First-principles data

monoclinic ZrO2 in P21/c, Fe on Zr's site, charge +1, spin 5/2, about C1 symmetry, nucleus: Zr with 7 O at 2.04 to 2.29 Å, 3.15 Å from the atom with the most spin | PBEsol on HSE06 geometries (remark: hardly checked against measurements for such a metal; not a gapped ground state in this method; the isotropic part lacks core polarization) | Zr-91 spin-dipolar hyperfine constant A_dip (A∥ = A_iso + 2A_dip): -0.60 MHz